Simulation summary

Q: What does PET-OMat-S (machine-learned potential) give for MnHgS2 (space group Pmc21, orthorhombic) (remark: not the ground state)?
A: The bulk modulus B_0 is 54 GPa.